crystal, space group, case, theory, calculated band gap [eV]
ZrHfO4, I4_1/a, -, DFT-PBE, 4.30
Ga2Al3NP4, Cm, "(010) facet, thickness t = 5.6 Å", HSE06@PBE, 1.48